First-principles data

At the r2SCAN level, SnTi9O20 (I-4, #82) shows a mass density of 4.13 g/cc, a decomposition energy (negative if stable) of 18 meV per atom and a cohesive energy Ec of 6.56 eV atom⁻¹.
At the r2SCAN level, SnZnCu2Se2S2 (Fmm2, #42) shows a mass density of 5.17 g/cc, a decomposition energy (negative if stable) of 21 meV per atom and a cohesive energy Ec of 3.45 eV atom⁻¹.